Computed values

atomic H adsorbed on Ru(0001) precovered with 1.3 dmbd per nm², 1.59 nm² cell, dmbd: 2,3-dimethylbutadiene | r²SCAN+rVV10//rev-vdW-DF2 (remark: the same calculation in rev-vdW-DF2 missed its lab check on clean surfaces) | formation energy (against H2(g)): -0.67 eV
Al vacancy in the (111) surface of fcc Al, non-reconstructed surface | DFT-r2SCAN (remark: not checked against measurements) | formation energy (against the bulk): 0.64 eV